| formula | space group | system | method | remark | result |
|---|---|---|---|---|---|
| Co2Sn3Pb | Fmm2 | at 4 GPa | HISS+SOC | - | DOS within ~0.2 eV of EF 0.290 states/eV per atom |
| CaPd2GeSi | I4mm | - | HSE06 | - | DOS within ~0.2 eV of EF 0.436 states/eV per atom |
| Cu3Ti | Fm-3m, No. 225 | lattice fixed to that of VCu3 | HSE06 | - | DOS within ~0.2 eV of EF 0.583 states/eV per atom; average band velocity magnitude at EF 4.201 10⁵ m/s |
| Sc4Gd | I4/mmm, No. 139 | - | PBEsol+SOC | not the ground state | DOS within ~0.2 eV of EF 1.805 states/eV per atom; largest local magnetic moment (spin contribution) 6.869 Bohr magnetons; largest orbital moment magnitude on any atom 0.051 Bohr magnetons |